Task: estimate the HSE06 on r2SCAN geometries result for an O atom (bonded to 3 In at 2.05 to 2.08 Å) in amorphous InZnO_x (In/Zn = 2/1) (defect-free, quenched sample 8) (remark: such values missed their lab check; a learned potential made the glass).
Answer: quadrupole coupling C_Q of ¹⁷O 6.25 MHz

Q: What does HSE06 on r2SCAN geometries give for an O atom (bonded to 3 In; 2.92 Å from the defect) at interstitial H (charge -1; as H on metal; nearest metals Ga at 1.6 Å, In at 2.3 Å, In at 2.9 Å, In at 3.5 Å and In at 3.6 Å) in amorphous InGaO_x (In/Ga = 2/1) (remark: such values missed their lab check; a learned potential made the glass; usually not the lowest form at this charge; includes a lasting rearrangement of the glass)?
A: The quadrupole coupling C_Q of ¹⁷O is 4.38 MHz.

Task: estimate the HSE06 on r2SCAN geometries result for an O atom (bonded to 1 In, 1 Ga and 1 Zn; 3.32 Å from the defect) at an O vacancy holding one H (charge +1; as H on metal; the missing O was bonded to 1 In, 1 Ga and 1 Zn; nearest metals Ga at 1.9 Å, Zn at 1.9 Å, In at 2.2 Å, Ga at 3.5 Å and Ga at 3.5 Å) in amorphous InGaZnO4 (cooled at 3 K/ps) (remark: such values missed their lab check; a learned potential made the glass).
Answer: quadrupole coupling C_Q of ¹⁷O 5.15 MHz

Task: estimate the DFT (r2SCAN) result for an O atom (bonded to 1 In and 2 Ga; 2.96 Å from the defect) at an O vacancy holding one H (charge -1; as H on metal; the missing O was bonded to 2 Ga and 1 Zn; nearest metals Ga at 1.6 Å, Zn at 1.7 Å, Ga at 1.9 Å, Ga at 2.9 Å and Zn at 3.4 Å) in amorphous In-Ga-Zn-O (In:Ga:Zn = 1:3:2) (remark: such values missed their lab check; a learned potential made the glass; it may ionize in a larger cell; metals trap two of the electrons, and in HSE06 such forms are almost never as stable as charge +1).
Answer: quadrupole coupling C_Q of ¹⁷O 4.60 MHz and field-gradient asymmetry η 0.26

Task: estimate the HSE06 on r2SCAN geometries result for an O atom (bonded to 4 In; 3.37 Å from the defect) at an O vacancy holding two H (charge 0; as two H on metals; the missing O was bonded to 2 In and 1 Zn; nearest metals Zn at 2.0 Å, In at 2.2 Å, In at 2.5 Å, Zn at 2.7 Å and In at 3.5 Å) in amorphous InZnO_x (In/Zn = 5/1) (remark: such values missed their lab check; a learned potential made the glass; includes a lasting rearrangement of the glass).
Answer: quadrupole coupling C_Q of ¹⁷O -4.69 MHz

Task: estimate the DFT (r2SCAN) result for an O atom (bonded to 2 Ga and 1 Zn at 1.83 to 2.03 Å) in amorphous In-Ga-Zn oxide (In:Ga:Zn = 1:2:1) (defect-free, quenched sample 6) (remark: such values missed their lab check; a learned potential made the glass).
Answer: quadrupole coupling C_Q of ¹⁷O 4.57 MHz and field-gradient asymmetry η 0.33

Task: estimate the DFT (r2SCAN) result for an O atom (bonded to 1 In and 3 Zn; 2.51 Å from the defect) at an O vacancy holding one H (charge -1; as H on metal; the missing O was bonded to 1 In and 2 Zn; nearest metals Zn at 1.2 Å, In at 1.8 Å, Zn at 2.0 Å, Zn at 3.2 Å and Zn at 3.3 Å) in amorphous In-Ga-Zn-O (In:Ga:Zn = 2:1:3) (remark: such values missed their lab check; a learned potential made the glass; it may ionize in a larger cell; metals trap two of the electrons, and in HSE06 such forms are almost never as stable as charge +1).
Answer: quadrupole coupling C_Q of ¹⁷O 3.25 MHz and field-gradient asymmetry η 0.33

Task: estimate the HSE06 on r2SCAN geometries result for an O atom (bonded to 1 In and 2 Ga at 1.83 to 2.16 Å) (the lower in coupling of 2 such) in amorphous InGaO_x (In/Ga = 1/2) (defect-free, quenched sample 6) (remark: such values missed their lab check; a learned potential made the glass; the sign means little, as η is near 1).
Answer: quadrupole coupling C_Q of ¹⁷O 3.80 MHz

Task: estimate the LAK on r2SCAN geometries result for an O atom (bonded to 3 In; to 4 In without the defect; 3.32 Å from the defect) at interstitial H (charge -1; as a hydroxyl; nearest metals In at 2.5 Å, In at 2.5 Å, In at 2.8 Å, In at 3.0 Å and In at 3.3 Å) in amorphous In-Ga oxide (In:Ga = 3:1) (remark: such values missed their lab check; a learned potential made the glass; it may ionize in a larger cell; metals trap two of the electrons, and in HSE06 such forms are almost never as stable as charge +1; includes a lasting rearrangement of the glass; the sign means little, as η is near 1).
Answer: quadrupole coupling C_Q of ¹⁷O -2.58 MHz

Task: estimate the HSE06 on r2SCAN geometries result for an O atom (bonded to 1 In and 2 Ga; 3.98 Å from the defect) at an O vacancy holding two H (charge +2; as one H on metal and a hydroxyl; the missing O was bonded to 3 In and 1 Ga; nearest metals In at 2.0 Å, In at 2.2 Å, Ga at 2.4 Å, In at 2.8 Å and In at 3.8 Å) in amorphous InGaO_x (In/Ga = 1/1) (remark: such values missed their lab check; a learned potential made the glass).
Answer: quadrupole coupling C_Q of ¹⁷O 6.02 MHz

Task: estimate the DFT (r2SCAN) result for an O atom (bonded to 2 In and 2 Zn; to 3 In and 2 Zn without the defect; 3.51 Å from the defect) at an O vacancy (charge +2; the missing O was bonded to 2 In and 2 Zn; nearest metals In at 2.4 Å, In at 2.4 Å, Zn at 2.5 Å, Zn at 2.5 Å and Zn at 2.8 Å) in amorphous InZnO_x (In/Zn = 1/2) (remark: such values missed their lab check; a learned potential made the glass; includes a lasting rearrangement of the glass).
Answer: quadrupole coupling C_Q of ¹⁷O 2.85 MHz and field-gradient asymmetry η 0.04

Task: estimate the HSE06 on r2SCAN geometries result for an O atom (bonded to 1 Ga and 3 Zn; 2.24 Å from the defect) at interstitial H (charge -1; as a hydroxyl; nearest metals Zn at 2.2 Å, Zn at 2.4 Å, Zn at 2.4 Å, Zn at 2.4 Å and Zn at 2.7 Å) in amorphous Ga-Zn oxide (Ga:Zn = 1:2) (remark: such values missed their lab check; a learned potential made the glass; metals trap two of the electrons, and in HSE06 such forms are almost never as stable as charge +1; includes a lasting rearrangement of the glass).
Answer: quadrupole coupling C_Q of ¹⁷O -2.71 MHz

Q: What does DFT (r2SCAN) give for an O atom (bonded to 1 In and 2 Ga; to 2 In and 2 Ga without the defect; 2.50 Å from the defect) at interstitial H (charge -1; as a hydroxyl; nearest metals In at 2.6 Å, Ga at 2.6 Å, In at 2.6 Å, In at 2.6 Å and Ga at 2.9 Å) in amorphous In-Ga-Zn oxide (In:Ga:Zn = 3:2:1) (remark: such values missed their lab check; a learned potential made the glass; it may ionize in a larger cell; metals trap two of the electrons, and in HSE06 such forms are almost never as stable as charge +1)?
A: The quadrupole coupling C_Q of ¹⁷O is 5.14 MHz and the field-gradient asymmetry η is 0.27.

Q: What does HSE06 on r2SCAN geometries give for an O atom (bonded to 4 Zn at 1.88 to 2.02 Å) (the lower in coupling of 2 such) in amorphous InZnO_x (In/Zn = 1/5) (defect-free, quenched sample 6) (remark: such values missed their lab check; a learned potential made the glass; the sign means little, as η is near 1)?
A: The quadrupole coupling C_Q of ¹⁷O is -2.26 MHz.

Q: What does HSE06 on r2SCAN geometries give for an O atom (bonded to 3 In and 1 Zn; 2.89 Å from the defect) at an O vacancy holding one H (charge -1; as H on metal; the missing O was bonded to 1 In and 2 Ga; nearest metals Ga at 1.6 Å, In at 1.7 Å, Ga at 2.1 Å, In at 3.5 Å and In at 3.6 Å) in amorphous In-Ga-Zn-O (In:Ga:Zn = 4:1:1) (remark: such values missed their lab check; a learned potential made the glass; it may ionize in a larger cell; metals trap two of the electrons, and in HSE06 such forms are almost never as stable as charge +1)?
A: The quadrupole coupling C_Q of ¹⁷O is -2.19 MHz.

Task: estimate the LAK on r2SCAN geometries result for an O atom (bonded to 2 Ga and 2 Zn; 3.24 Å from the defect) at interstitial H (charge +1; as a hydroxyl; nearest metals Zn at 2.3 Å, Ga at 2.4 Å, Zn at 2.8 Å, Ga at 3.0 Å and Ga at 3.1 Å) in amorphous Ga-Zn oxide (Ga:Zn = 2:1) (remark: such values missed their lab check; a learned potential made the glass).
Answer: quadrupole coupling C_Q of ¹⁷O 2.55 MHz

Task: estimate the HSE06 on r2SCAN geometries result for an O atom (bonded to 1 In, 1 Ga and 2 Zn; 3.17 Å from the defect) at an O vacancy (charge 0; the missing O was bonded to 2 In and 2 Zn; nearest metals Zn at 1.6 Å, Zn at 1.7 Å, In at 2.0 Å, In at 2.3 Å and Ga at 3.3 Å) in amorphous In-Ga-Zn oxide (In:Ga:Zn = 5:1:3) (remark: such values missed their lab check; a learned potential made the glass; the structure isn't a minimum in HSE06).
Answer: quadrupole coupling C_Q of ¹⁷O -2.11 MHz

Task: estimate the DFT (r2SCAN) result for an O atom (bonded to 2 In and 2 Zn; 3.12 Å from the defect) at an O vacancy holding one H (charge +1; as H on metal; the missing O was bonded to 1 In, 1 Ga and 2 Zn; nearest metals Ga at 1.8 Å, Zn at 2.0 Å, In at 2.5 Å, Zn at 2.6 Å and Ga at 3.2 Å) in amorphous In-Ga-Zn oxide (In:Ga:Zn = 1:1:4) (remark: such values missed their lab check; a learned potential made the glass; the sign means little, as η is near 1).
Answer: quadrupole coupling C_Q of ¹⁷O -2.45 MHz and field-gradient asymmetry η 0.92

Task: estimate the HSE06 on r2SCAN geometries result for an O atom (bonded to 1 Ga and 3 Zn; 3.04 Å from the defect) at an O vacancy holding two H (charge 0; as two H on metals; the missing O was bonded to 1 In, 1 Ga and 1 Zn; nearest metals Ga at 1.7 Å, Zn at 2.1 Å, In at 2.2 Å, Zn at 3.4 Å and Ga at 3.5 Å) in amorphous In-Ga-Zn oxide (In:Ga:Zn = 2:1:2) (remark: such values missed their lab check; a learned potential made the glass).
Answer: quadrupole coupling C_Q of ¹⁷O 3.04 MHz

Q: What does LAK on r2SCAN geometries give for an O atom (bonded to 2 In, 1 Ga and 1 Zn; 2.52 Å from the defect) at interstitial H (charge -1; as H on metal; nearest metals Ga at 1.9 Å, Ga at 2.0 Å, In at 2.0 Å, Zn at 2.6 Å and In at 3.3 Å) in amorphous In-Ga-Zn-O (In:Ga:Zn = 2:3:1) (remark: such values missed their lab check; a learned potential made the glass; usually not the lowest form at this charge)?
A: The quadrupole coupling C_Q of ¹⁷O is -1.62 MHz.

Task: estimate the LAK on r2SCAN geometries result for an O atom (bonded to 2 In and 1 Zn; 2.76 Å from the defect) at an O vacancy with one H 2.5 Å away (charge -1; as H on metal; the missing O was bonded to 3 In; the metals nearest to the vacant site are In at 1.9 Å, In at 2.2 Å, In at 2.4 Å, In at 2.5 Å and Ga at 3.6 Å) in amorphous In-Ga-Zn-O (In:Ga:Zn = 5:1:6) (remark: such values missed their lab check; a learned potential made the glass; it may ionize in a larger cell; metals trap two of the electrons, and in HSE06 such forms are almost never as stable as charge +1; includes a lasting rearrangement of the glass).
Answer: quadrupole coupling C_Q of ¹⁷O 4.82 MHz

Task: estimate the DFT (r2SCAN) result for an O atom (bonded to 2 In and 2 Ga at 1.87 to 2.50 Å) in amorphous In-Ga-Zn-O (In:Ga:Zn = 1:4:1) (defect-free, quenched sample 8) (remark: such values missed their lab check; a learned potential made the glass).
Answer: quadrupole coupling C_Q of ¹⁷O 3.99 MHz and field-gradient asymmetry η 0.19

Q: What does HSE06 on r2SCAN geometries give for an O atom (bonded to 1 Ga and 3 Zn at 1.80 to 2.22 Å) in amorphous GaZnO_x (Ga/Zn = 1/1) (defect-free, quenched sample 5) (remark: such values missed their lab check; a learned potential made the glass)?
A: The quadrupole coupling C_Q of ¹⁷O is -3.35 MHz.

Task: estimate the HSE06 on r2SCAN geometries result for an O atom (bonded to 1 Ga and 2 Zn; to 1 Ga and 3 Zn without the defect; 2.81 Å from the defect) at an O vacancy holding one H (charge +1; as H on metal; the missing O was bonded to 1 Ga and 2 Zn; nearest metals Zn at 1.7 Å, Zn at 1.8 Å, Ga at 2.9 Å, Zn at 3.0 Å and Zn at 3.5 Å) in amorphous GaZnO_x (Ga/Zn = 1/5) (remark: such values missed their lab check; a learned potential made the glass).
Answer: quadrupole coupling C_Q of ¹⁷O 5.60 MHz

Task: estimate the HSE06 on r2SCAN geometries result for an O atom (bonded to 1 In, 1 Ga and 1 Zn at 1.77 to 2.18 Å) in amorphous In-Ga-Zn-O (In:Ga:Zn = 1:3:6) (defect-free, quenched sample 6) (remark: such values missed their lab check; a learned potential made the glass).
Answer: quadrupole coupling C_Q of ¹⁷O 5.00 MHz

Q: What does HSE06 on r2SCAN geometries give for an O atom (bonded to 4 In at 2.14 to 2.33 Å) in In₂O₃ in the amorphous state (defect-free, quenched sample 5) (remark: such values missed their lab check; a learned potential made the glass)?
A: The quadrupole coupling C_Q of ¹⁷O is -1.95 MHz.

Q: What does LAK on r2SCAN geometries give for an O atom (bonded to 2 In, 1 Ga and 1 Zn; 3.59 Å from the defect) at an O vacancy holding two H (charge +2; as one H on metal and a hydroxyl; the missing O was bonded to 3 In and 1 Zn; nearest metals In at 2.1 Å, In at 2.2 Å, Zn at 2.7 Å, In at 2.7 Å and Zn at 2.9 Å) in amorphous In-Ga-Zn oxide (In:Ga:Zn = 3:1:1) (remark: such values missed their lab check; a learned potential made the glass)?
A: The quadrupole coupling C_Q of ¹⁷O is 1.93 MHz.

Q: What does LAK on r2SCAN geometries give for an O atom (bonded to 3 Ga and 1 Zn; 3.25 Å from the defect) at an O vacancy holding two H (charge +2; as one H on metal and a hydroxyl; the missing O was bonded to 3 Ga; nearest metals Ga at 1.9 Å, Ga at 2.0 Å, Ga at 2.1 Å, Zn at 3.0 Å and Ga at 3.1 Å) in amorphous GaZnO_x (Ga/Zn = 5/1) (remark: such values missed their lab check; a learned potential made the glass)?
A: The quadrupole coupling C_Q of ¹⁷O is 2.72 MHz.

Q: What does DFT (r2SCAN) give for an O atom (of a hydroxyl; neighbours Zn at 2.00 Å (which has 4 O), Zn at 2.05 Å (3 O), Zn at 2.05 Å (6 O); H at 0.980 Å; 0.98 Å from the defect) at interstitial H (charge -1; as a hydroxyl; nearest metals Zn at 2.5 Å, Zn at 2.5 Å, Zn at 2.7 Å, Ga at 2.8 Å and In at 3.1 Å) in amorphous In-Ga-Zn-O (In:Ga:Zn = 1:1:2) (remark: such values missed their lab check; a learned potential made the glass; it may ionize in a larger cell; metals trap two of the electrons, and in HSE06 such forms are almost never as stable as charge +1; includes a lasting rearrangement of the glass)?
A: The quadrupole coupling C_Q of ¹⁷O is -5.07 MHz and the field-gradient asymmetry η is 0.48.

Q: What does HSE06 on r2SCAN geometries give for an O atom (bonded to 1 In and 3 Zn; 2.84 Å from the defect) at interstitial H (charge -1; as a hydroxyl; nearest metals Zn at 2.5 Å, Zn at 2.6 Å, Zn at 2.7 Å, In at 2.9 Å and Zn at 3.2 Å) in amorphous In-Zn oxide (In:Zn = 1:1) (remark: such values missed their lab check; a learned potential made the glass; it may ionize in a larger cell; metals trap two of the electrons, and in HSE06 such forms are almost never as stable as charge +1; the sign means little, as η is near 1)?
A: The quadrupole coupling C_Q of ¹⁷O is 2.99 MHz.

Q: What does HSE06 on r2SCAN geometries give for an O atom (bonded to 3 Ga; 2.59 Å from the defect) (the higher in coupling of 2 such) at an O vacancy holding one H (charge -1; as H on metal; the missing O was bonded to 3 Ga; nearest metals Ga at 1.9 Å, Ga at 2.0 Å, Ga at 2.2 Å, Ga at 3.0 Å and Ga at 3.2 Å) in amorphous Ga2O3 (remark: such values missed their lab check; a learned potential made the glass; metals trap two of the electrons)?
A: The quadrupole coupling C_Q of ¹⁷O is 5.63 MHz.

Q: What does DFT (r2SCAN) give for an O atom (bonded to 3 Ga; 2.55 Å from the defect) at an O vacancy with one H 2.0 Å away (charge -1; as H on metal; the missing O was bonded to 3 In; the metals nearest to the vacant site are In at 1.7 Å, In at 1.7 Å, In at 2.2 Å, Ga at 3.6 Å and Ga at 3.6 Å) in amorphous In-Ga-Zn oxide (In:Ga:Zn = 3:1:2) (remark: such values missed their lab check; a learned potential made the glass; metals trap two of the electrons, and in HSE06 such forms are almost never as stable as charge +1)?
A: The quadrupole coupling C_Q of ¹⁷O is 5.97 MHz and the field-gradient asymmetry η is 0.52.